compound  space group  functional  mean distance from the As site to its 2 nearest neighbours [Å]
ScAsS2  C2/c  r²SCAN  2.503